{"formula": "cubic yttrium oxide", "sg": "Ia-3", "case": "non-spin-polarized", "xc": "r²SCAN", "E_f [eV atom⁻¹]": -3.87, "experimental value": "Y2O3 (cubic, Ia-3): formation enthalpy = -3.95 eV/atom (298 K)"}